- rock salt ScSe [#225]: r2SCAN+SOC near-Fermi-level density of states (DOS, window half-width ≈ 0.4 eV) 0.633 states/eV per atom